First-principles data

Ga3 In3 S2 Se4, 2D form
functional: DFT (PBEsol)
E_mix (reference: In₃Se₂S and Ga₃Se₂S sheets of the same type): 13.65 meV/atom

In2GaSe2S, sheet
functional: DFT-LDA
E_mix (reference: In₃Se₂S and Ga₃Se₂S sheets of the same type): 14.38 meV/atom